In$_2$AlAs$_3$(110) surface (Cmc2$_1$), 12.4 Å film / PBEsol / EA 4.08 eV
AuGaTe$_2$ (Ibam) / HSE06+D3(BJ) (remark: doubtful: it includes the strain energy of another functional's geometry) / formation enthalpy -0.24 eV/atom
Nb6C3N (R3), neutral C-on-N antisite, 40-atom cell / vdW-DF-cx / average DOS within approximately ±0.4 eV of the Fermi level 0.449 states/eV per atom
Ag$_5$In (R32) / r2SCAN / formation enthalpy -0.04 eV/atom
Sr$_2$PdCuAs$_4$, film with its surfaces parallel to the (110) planes, about 8 Å thick (on the ordered crystal's own axes) / r2SCAN / work function 3.79 eV
alpha-Bi$_2$Se$_3$, Y dopant on a Bi site, 1 in 14 / GW (G₀W₀@r2SCAN) / calculated largest energy gap near the Fermi level 1.012 eV / calculated E$_{LUMO}$ − E$_{HOMO}$ 1.012 eV; vs experimental value: undoped Bi2Se3 (tetradymite, R-3m): band gap 0.27 eV (298 K)
nine-layer rhombohedral BaRuO$_3$, Bi dopant on a Ru site (site 1 of 2), 1 in 6 / optPBE-vdW / average DOS within approximately ±0.4 eV of the Fermi level 0.577 states/eV per atom
PtGeTe (P2$_1$3) / HSE12s / calculated largest energy gap near the Fermi level 0.427 eV / calculated E$_{LUMO}$ − E$_{HOMO}$ 0.427 eV
ZrNbMn$_2$(110) surface (P4/mmm), 8.7 Å film / optPBE-vdW / average DOS within approximately ±0.2 eV of the Fermi level 1.026 states/eV per atom / DOS spin polarization near E$_F$ -40.26 % / largest local magnetic moment (spin contribution) 1.797 Bohr magnetons
Fe2Pt2PdMn2Ni (C2/m) / HSE06 / calculated energy gap 0.00 eV
Ta$_3$Mo$_4$ (R-3m) / EAM (force field) / lowest zone-centre optic mode frequency (negative when imaginary) 111.3 cm-1
CaCu8As4 (I4/m), (101) surface, 3.6 Å film / r2SCAN / work function 4.63 eV